Computed values

Q: What does DD-r²SCAN give for vanadium (V, which isn't a vacancy) on Si's site next to a vacancy of C in 4H-SiC (space group P63mc) (in its lowest form at each charge) (remark: not checked against measurements)?
A: The defect relaxation volume in charge state +1 at E$_{F}$ = E$_{VBM}$ is 0.4 Å^3, the relaxation volume in charge state +1 with the Fermi level at the conduction band minimum is 0.8 Å^3, the gradient of formation energy against tensile biaxial strain, (001) plane, charge +1, p-type limit (E$_{F}$ at VBM) is -70 meV/% and the formation energy change per unit tensile strain under [100] uniaxial stress, q = +1, E$_{F}$ at the valence band maximum is -28 meV/%.

Task: estimate the DFT (r2SCAN) result for Zn-site Sb (SbZn) in zincblende zinc telluride (energetically preferred configuration in each charge state) (remark: not checked against measurements).
Answer: relaxation volume of the defect with charge 0 24.2 Å^3, rate of change of formation energy with (001) in-plane biaxial tensile strain at charge 0 -69 meV/%, strain derivative of the defect formation energy for uniaxial stress along [110] (tensile strain positive), charge state 0, minimum over defect orientations -46 meV/% and highest slope of formation energy vs. tensile strain among defect orientations, uniaxial stress along [110], charge 0 -22 meV/%

Q: What does DD-r²SCAN give for the Be–Be complex (BeGa–BeGa) in wurtzite gallium nitride (space group P6$_{3}$mc) (energetically preferred configuration in each charge state) (remark: not checked against measurements)?
A: The defect relaxation volume in charge state -1 at E$_{F}$ = E$_{VBM}$ is -9.9 Å^3, the relaxation volume in charge state -1 with the Fermi level at the conduction band minimum is -15.9 Å^3, the gradient of formation energy against tensile biaxial strain, (001) plane, charge -1, p-type limit (E$_{F}$ at VBM) is 282 meV/%, the strain sensitivity of the defect formation energy under [100] uniaxial tensile stress, signed minimum over orientations (q = -1, Fermi level at VBM) is 93 meV/% and the strain coefficient of the formation energy (tension positive) for uniaxial loading along [100] with free lateral relaxation, most positive over orientations, charge -1, Fermi level at E$_{V}$ is 98 meV/%.

Q: What does DFT (r2SCAN) give for the Si–Si complex (SiHf–SiHf) in monoclinic hafnium oxide (space group P2$_{1}$/c) (energetically preferred configuration in each charge state) (remark: not checked against measurements)?
A: The defect relaxation volume in charge state -2 at E$_{F}$ = E$_{VBM}$ is 7.5 Å^3, the relaxation volume in charge state -2 with the Fermi level at the conduction band minimum is 5.8 Å^3, the gradient of formation energy against tensile biaxial strain, (001) plane, charge -2, p-type limit (E$_{F}$ at VBM) is 24 meV/% and the formation energy change per unit tensile strain under [100] uniaxial stress, q = -2, E$_{F}$ at the valence band maximum is -119 meV/%.

Task: estimate the DFT (r2SCAN) result for the vacancy–Hf complex (VAl–HfAl) in θ-alumina (energetically preferred configuration in each charge state) (remark: not checked against measurements).
Answer: defect relaxation volume in charge state -1 at E$_{F}$ = E$_{VBM}$ 7.2 Å^3 and relaxation volume in charge state -1 with the Fermi level at the conduction band minimum 0.1 Å^3

Task: estimate the DFT (r2SCAN) result for interstitial Ar in TiAlN2 (space group I41/amd) (most stable site, Ar takes a site of N and pushes that atom out, Ar next to 3 Al and 5 N and 3 Ti, host N displaced off the lattice sites) (remark: rough, from a coarse k-mesh).
Answer: trace of the relaxation volume tensor 23.2 Å^3

Q: What does DFT (r2SCAN) give for the F–Al complex (FO–AlSi) in quartz (silica) (space group P3$_{2}$21) (energetically preferred configuration in each charge state) (remark: not checked against measurements)?
A: The relaxation volume of the defect with charge 0 is 8.2 Å^3, the rate of change of formation energy with (001) in-plane biaxial tensile strain at charge 0 is -36 meV/%, the strain derivative of the defect formation energy for uniaxial stress along [100] (tensile strain positive), charge state 0, minimum over defect orientations is -29 meV/% and the highest slope of formation energy vs. tensile strain among defect orientations, uniaxial stress along [100], charge 0 is 1 meV/%.

Q: What does DFT (r2SCAN) give for B on Si's site next to Mg on Si's site in β-Si3N4 (space group P63/m) (in its lowest form at each charge) (remark: the pair may not be bound; not checked against measurements)?
A: The defect relaxation volume in charge state -3 at E$_{F}$ = E$_{VBM}$ is 4.2 Å^3, the relaxation volume in charge state -3 with the Fermi level at the conduction band minimum is -2.7 Å^3, the gradient of formation energy against tensile biaxial strain, (001) plane, charge -3, p-type limit (E$_{F}$ at VBM) is -70 meV/%, the strain sensitivity of the defect formation energy under [100] uniaxial tensile stress, signed minimum over orientations (q = -3, Fermi level at VBM) is -72 meV/% and the strain coefficient of the formation energy (tension positive) for uniaxial loading along [100] with free lateral relaxation, most positive over orientations, charge -3, Fermi level at E$_{V}$ is 18 meV/%.